Au7In3 (space group C2) / DFT-PBE / formation energy -0.1 eV/atom
In₂Ca₂O₅ (space group No. 46) / PBE+D3 (remark: doubtful: it includes the strain energy of another functional's geometry) / formation energy -2.2 eV/atom
cubic rhenium(VI) oxide (space group No. 221), started as Pm-3m / DFT (LDA) / formation energy -1.9 eV/atom; vs experiment: formation enthalpy = -605 kJ/mol
PbSi₅N₈ (space group No. 166) / DFT-PBEsol (remark: doubtful) / formation energy -0.5 eV/atom
B2 caesium bromide / DFT-PBE / formation energy -1.8 eV/atom; vs experiment: formation enthalpy = -405.8 kJ/mol (298 K)
Ta₃SbO₁₀ (space group No. 25) / DFT-PBEsol (remark: doubtful: it includes the strain energy of another functional's geometry) / formation energy -2.5 eV/atom
Pb₄GeSeTe₄ (space group No. 160) / MACE-MPA-0 (machine-learned potential) / formation energy -0.4 eV/atom
Al₂InSrAs (space group No. 156) / AM05 / formation energy -0.2 eV/atom
LuScO₃ (space group No. 167) / DFT-PBEsol / formation energy -3.5 eV/atom
nickel monoarsenide (space group No. 194), started as wurtzite / SevenNet-l3i5 (machine-learned potential) / formation energy -0.1 eV/atom; vs experiment: formation enthalpy = -73.291 kJ/mol (single crystal, 298.15 K)
Ti₂ScNaO₆ (space group No. 121) / DFT-PBE / formation energy -2.9 eV/atom
TiSnS (space group P3m1) / WC (remark: doubtful: it includes the strain energy of another functional's geometry) / formation energy -0.8 eV/atom
TaNbN₂ (space group No. 164) / DFT-PBEsol / formation energy -1.2 eV/atom
FeBi₂TiO₆ (space group No. 12) / SCAN (remark: doubtful: it includes the strain energy of another functional's geometry) / formation energy -1.7 eV/atom
PbSiSe₃ (space group No. 160) / DFT (LDA) (remark: doubtful: it includes the strain energy of another functional's geometry) / formation energy -0.2 eV/atom
Cu₂AgAuCe₄ (space group No. 47) / DFT-PBE / formation energy -0.2 eV/atom
HgPbSeTe (space group No. 160) / vdW-DF / formation energy -0.3 eV/atom
Rh₂FeCuF₁₂ (space group No. 2) / AM05 (remark: doubtful: it includes the strain energy of another functional's geometry) / formation energy -1.7 eV/atom
Hf4TaN5 (space group I4/mmm) / PET-MAD-S 1.6 (machine-learned potential) / formation energy -1.7 eV/atom
SnGeSTe (space group No. 160) / DFT (LDA) (remark: doubtful: it includes the strain energy of another functional's geometry) / formation energy -0.3 eV/atom
GeHfO₄ (space group No. 11) / SevenNet-0 (machine-learned potential) / formation energy -2.6 eV/atom
Mn3Al (space group I4/mmm) / SevenNet-l3i5 (machine-learned potential) (remark: doubtful: it relaxed to a cell whose proportions differ from the given one's by over 8%) / formation energy -0.1 eV/atom
LaLiBr₄ (space group No. 166) / PBE+D3(BJ) / formation energy -1.7 eV/atom
MgLiC₁₂ (space group No. 191) / DFT (LDA) (remark: doubtful: it includes the strain energy of another functional's geometry) / formation energy 0.1 eV/atom